When ordered ZrPtSe$_{2.5}$Te$_{1.5}$ [Pm] (uniaxial strain ε = +1.6% along [100]) is calculated with r2SCAN+rVV10, the longest center-to-vertex distance in the Se coordination polyhedron is 2.831 Å and the avg. transverse strain ε$_T$ is -0.372 %.
When brookite (titanium dioxide) ([001], [100] shear strain component = +3.6%) is calculated with r2SCAN, the hole effective mass m$_h$* harmonically averaged over directions is 1.523 m₀, the strain energy E$_s$ is 4.799 meV/atom and the τ$_{shear}$ is 3.959 GPa. Measurements on unstrained TiO2 (anatase, I41/amd) find a hole mass of 0.8 m_e.
When CuAuBrI [P3m1] is calculated with TM, the calculated energy gap is 0.18 eV.
When WCo6Al5 [Cmmm] (no spin) is calculated with r2SCAN, the density of states within about 0.4 eV of the Fermi energy is 0.779 states/eV per atom.
We ran PET-OMat-S (machine-learned potential) on ScVFe2C [P4/mmm] and found that its C$_{44}$ is 42.18 GPa, its ν$_H$ is 0.310, its polycrystalline longitudinal elastic wave velocity v$_l$ is 6.177 km/s, its polycrystalline transverse sound velocity is 3.241 km/s and its Debye temperature from elastic wave velocities is 471.2 K.
We ran PBEsol on SnCdZn$_2$Ca$_2$Ba [R3m] and found that its formation energy is -0.33 eV/atom.
When Al$_5$RhTi$_2$ [C2/m] is calculated with PBEsol, the formation energy is -0.40 eV/atom.
When InIr$_4$Ca$_2$Ge$_3$ [P$\bar{4}$m2] is calculated with BLYP, the calculated energy gap is 0.00 eV.